Calculated properties

1. vacuum-separated HfO2 (001) slab containing 6 cation layers and constructed from the monoclinic structure (space group P21/c), bare slab subjected to a biaxial strain of -3%: one-shot HSE06 on r²SCAN+rVV10 orbitals and geometries (remark: not checked against measurements; the k-mesh can miss a band edge) mean ionization potential (IP) of the top and bottom surfaces 8.51 eV, χ (mean of both faces) 2.93 eV, theoretical electronic band gap (counting any surface states) 5.57 eV
2. monoclinic zirconium dioxide [P2_1/c, #14], rhodium substituting for zirconium, spin magnetic moments of 0 and 1 μB in charge states -1 and -2, respectively: DD-r²SCAN (remark: one charge is never the lowest (negative U); the host also self-traps holes; such barriers missed their lab check, and real ones can be far lower) classical hole trapping barrier from configuration-coordinate potential energy curves, defect charge -2 before capture 2.08 eV, E_b (Marcus), hole capture, q = -2 1.65 eV
3. single gold atom adsorbed on a suspended SnO monolayer: r²SCAN+rVV10 (remark: not checked against measurements) E_f(q = 0), μ_Au = μ(fcc Au) 1.76 eV
4. gaseous SnCl2I⁻, singlet, anion of: dichloroiodotin: ωB97X-D3(BJ) center-to-ligand Sn-Cl separation 2.447 angstrom, d(Sn–I) 2.797 angstrom, θ_Cl-Sn-Cl 96 °, Cl–Sn–I angle 97 °
5. gas-phase dissociation Ru(Me-amd) → Ru + Me-amd, Me-amd: N,N'-dimethylacetamidinato: PBE0-D3(BJ)//ωB97X-D3(BJ) (remark: not checked against measurements; a ground state's spin is unsure; an atom's spin-orbit lowering may be too small) bond dissociation energy D_0 2.67 eV
6. gaseous N,N'-di-tert-butylacetamidine (HtBu-amd), C atom (bonded to 3 H and C; C-C 1.53 Å; the highest in binding energy of 3 such), free molecule: r²SCAN ΔSCF on r²SCAN+rVV10 geometries vacuum-referenced C 1s core-level binding energy calibrated against one experimental peak 290.41 eV, C 1s binding energy shift relative to C bonded to 4 H in gas-phase CH4 -0.43 eV, initial-state contribution to the carbon 1s chemical shift from carbon with 4 bonded hydrogen neighbours in CH4 vapour 0.37 eV, C 1s BE shift due to final-state effects, referenced to C with 4 bonded H neighbors in CH4 vapor -0.80 eV
7. clean (110) surface of tungsten, MoOF4 adsorbed on a full inhibitor layer of (dimethylamino)trimethylsilane (bound by SiMe3(NMe2) → SiC5H14N* + ½ H2; 2.0 per nm²), less one molecule per cell,, in-plane cell area 1.48 nm²: rev-vdW-DF2//r²SCAN+rVV10 (remark: not checked against measurements) molecular adsorption energy (negative if bound) -4.09 eV
8. CCHCHCCHCHC + O → CCHCHCCHCC + OH reaction with all species adsorbed on Rh(211): harmonic transition-state theory on RPBE//rev-vdW-DF2 log10 k_fwd (s⁻¹ per site, unit coverages) at 200 °C -1.7, log10 k_fwd (s⁻¹ per site, unit coverages) at 300 °C 0.9, log10 k_fwd (s⁻¹ per site, unit coverages) at 400 °C 2.7, log10 k_b (s⁻¹ per site, unit coverages) at 300 °C 5.6
9. In4AsP3 [P-43m, #215], boron substituting for phosphorus, ordered alloy, chemical potentials referenced to the elemental phases: rev-vdW-DF2 with HSE06 band edges (remark: not checked against measurements) midgap formation energy 2.98 eV, thermodynamically stable charge state at E_F = E_VBM + E_g/2 -2 e
10. bixbyite indium(III) oxide, calcium substituting for indium, defect charge -1, at the In position coordinated by 6 oxygen atoms at 2.18 Å: r2SCAN (remark: such values missed their lab check) average change in oxygen 1s binding energy from its perfect-crystal value for 6 atoms 2.3 Å from the defect center (initial-state approximation) -0.80 eV
11. SiH2OCH(CH2N(CH3)2)(CH3)* on Ni(111): rev-vdW-DF2 d_min(N–Ni), adsorbate N to surface Ni 2.23 angstrom, d_min(Si–Ni), adsorbate Si to surface Ni 2.17 angstrom, d_min(H–Ni), adsorbate H to surface Ni 1.57 angstrom, maximum C-C bond length within the adsorbate 1.54 angstrom, longest C–N bond in the adsorbed species 1.49 angstrom, C–O bond length in the adsorbate 1.45 angstrom
12. wurtzite gallium(III) nitride [P6_3mc, #186], magnesium substituting for gallium, charge 0, spin 1/2, about C1 symmetry, nucleus: Ga with 4 N at 1.91 to 1.96 Å, 3.8 Å from the atom with the most spin, mean of 2 alike: HSE06 (remark: may not be the lowest state of this charge; the cell is far too small for this state; the isotropic part lacks core polarization) Fermi contact term for ⁶⁹Ga -24.7 MHz, axial hyperfine coupling constant b of ⁶⁹Ga (with A∥ = a + 2b) 1.14 MHz
13. amorphous indium-zinc oxide (2:1 In:Zn), Zn atom (bonded to 4 O; 2.33 Å from the defect) at interstitial H (charge -1; as a hydroxyl; nearest metals Zn at 2.3 Å, Zn at 2.5 Å, In at 2.7 Å, In at 2.9 Å and In at 2.9 Å): LAK on r²SCAN geometries (remark: such values missed their lab check; a learned potential made the glass; it may ionize in a larger cell; metals trap two of the electrons, and in HSE06 such forms are almost never as stable as charge +1; includes a lasting rearrangement of the glass) C_Q(⁶⁷Zn) 38.5 MHz
14. gas-phase reaction tmeda → CH3N(CH3)CHCH2 + HN(CH3)2, tmeda: tetramethylethylenediamine: ωB97M(2)//PBE0-D3(BJ) (remark: not checked against measurements) enthalpy of reaction at 298 K 55.0 kJ/mol
15. amorphous indium-gallium oxide (1:2 In:Ga), In atom (neighbours O at 2.01, 2.09, 2.20, 2.23 and 2.26 Å; nearest metal Ga at 3.04 Å), pristine, quenched model 2: HSE06 ΔSCF on r²SCAN geometries (remark: not checked against measurements; a learned potential made the glass) In 3d core-level binding energy shift relative to the In average in the defect-free film 0.39 eV
16. 4H-SiC (P63mc) with Sb on 0.781% of the Si sites (3.8×10²⁰ cm⁻³), periodic array of neutral dopants, site beside 4 C (hexagonal), at the undoped r2SCAN lattice, site symmetry 3m, no spin-orbit coupling: r2SCAN (remark: the same calculation in HSE06 missed its lab check; another form is close in energy, and other methods may prefer it) E_F relative to the VB edge 2.790 eV, electron optical effective mass 0.402 m_0, bare free-carrier plasmon energy 1.14 eV
17. an antiparallel bilayer of SnS2 on HfS2 in AbC BaC stacking, sites lettered from the bottom, anions in capitals, strained to a common lattice: optB86b-vdW (remark: not checked against measurements) absolute VBM position (referenced to the vacuum above) -6.587 eV, conduction-band minimum (CBM) measured from the upper-surface vacuum level -5.452 eV
18. one As-for-Si substitution 4.2 Å deep in TaSi2(10-12) with Si termination: BEEF-vdW on rescaled rev-vdW-DF2 geometries (remark: the same calculation in rev-vdW-DF2 missed its lab check on pure metals) substitution energy of As for Si (As referenced to gas-phase AsH3 minus 3/2 H2, Si to solid Si) -0.12 eV
19. the reaction Mo(NH2)F3* → MoF3* + NH2* on Mo/N-terminated β-Mo2N(001): harmonic transition-state theory on optB88-vdW//rev-vdW-DF2 (remark: the same calculation in rev-vdW-DF2 missed its lab check on barriers) log10 k_fwd (s⁻¹) at 200 °C 1.3, log10 k_fwd (s⁻¹) at 300 °C 3.4, log10 k_fwd (s⁻¹) at 400 °C 4.9, log10 k_b (s⁻¹ per site, unit coverages) at 300 °C 9.3
20. As substituting for one Ti atom in the first layer of the Ti(0001) surface: RPBE on rescaled rev-vdW-DF2 geometries (remark: the same calculation in rev-vdW-DF2 missed its lab check on pure metals; magnetic, but relaxed without spin) substitution energy of As for Ti (As referenced to gas-phase AsH3 minus 3/2 H2, Ti to solid Ti) -3.11 eV, energy of segregation from the corresponding site 4.5 Å deep to this site (negative if favorable) -1.15 eV
21. hafnon (hafnium orthosilicate), gallium substituting for hafnium, at the chemical-potential limit giving the lowest formation energy, Δμ(Ga) = -3.57 eV, Δμ(Hf) = -9.45 eV (elemental references): r²SCAN with HSE06 band edges (remark: not checked against measurements) formation energy (charge +1, Fermi level at VBM) 3.12 eV, formation energy (charge -1, Fermi level at VBM) 4.57 eV, formation energy (charge -2, Fermi level at VBM) 10.77 eV, formation energy (charge -3, Fermi level at VBM) 17.05 eV, midgap formation energy 0.94 eV
22. orthorhombic copper monosulfide [Cmcm, #63], relaxed using the r2SCAN functional, a the shortest axis and c the longest: r2SCAN average carrier speed at the Fermi level 5.24 ×10⁵ m/s
23. Mo monomer on a monolayer of Pd strained pseudomorphically to Cu(100): transition-state theory on r²SCAN+rVV10 (remark: not checked against measurements; the adatom is metastable, as it's lower once it enters or rearranges the surface; the adatom is partly embedded, or the surface buckles under it; probably depends on the cell's size; functionals disagree on its spin; the added element's arrangement is assumed) surface-diffusion hop rate per path, lowest-barrier direction, 25 °C 48000 s⁻¹, surface-diffusion hop rate per path, lowest-barrier direction, 100 °C 1.9e+06 s⁻¹, surface-diffusion hop rate per path, lowest-barrier direction, 250 °C 1.2e+08 s⁻¹, surface-diffusion hop rate per path, lowest-barrier direction, 400 °C 1.2e+09 s⁻¹
24. a-SiO2 slab with 4.1 surface OH per nm², reaction O-H* + RuCp2 → O-Ru(C5H5)* + CpH (RuCp2 = bis(cyclopentadienyl)ruthenium) at a full inhibitor layer of butylphosphonic acid (bound by BuPO3H2 + OH* → PC4H10O3* + H2O; 3.4 per nm²), 10 Pa gas pressure, 1.45 nm² cell: transition-state theory on optB88-vdW//r²SCAN+rVV10 (remark: not checked against measurements; a structure isn't fully relaxed; from a constrained structure, not a true saddle; one patch of a glass that a learned potential made; the final products' energy is unknown; the slab has a lower form; with estimated vibrations) log10 of the net rate per site in s⁻¹ at 150 °C, ignoring competing reactions -69.0, log10 of the net rate per site in s⁻¹ at 250 °C, ignoring competing reactions -55.9, log10 of the net rate per site in s⁻¹ at 350 °C, ignoring competing reactions -47.1